Computed values

1. monoclinic Cu2SO3 (space group P21/c): r²SCAN-L electron effective mass 2.02 m_e
2. rhombohedral In2Sc2YN5 (space group R3m), uniaxial strain ∥ [0001]: +1.5%: PBEsol electron effective mass 0.34 m_e
3. monoclinic TaNa2CsSe3O (space group Cm), under an applied pressure of 2 GPa: mTASK (remark: doubtful) electron effective mass 2.37 m_e
4. monoclinic K3Cs3H4F2 (space group C2): r²SCAN (remark: doubtful) electron effective mass 0.81 m_e
5. tetragonal Pb4MgSSe4 (space group I4/m): GLLB-SC electron effective mass 0.24 m_e
6. monoclinic Cd5Zn3Se4Te4 (space group Cm): TPSS electron effective mass 0.07 m_e
7. rhombohedral Ag3NO3Se (space group R3c), uniaxial strain ∥ [1-100]: +0.5%: PBEsol electron effective mass 0.53 m_e
8. rhombohedral InLuSe2 (space group R3m): MGGAC (remark: doubtful) electron effective mass 0.80 m_e